Simulation summary

Q: What does r2SCAN give for ZrWN2 [R-3m]?
A: The density of states within about 0.2 eV of the Fermi level is 0.449 states/eV per atom and the mean Fermi velocity is 6.213 10⁵ m/s.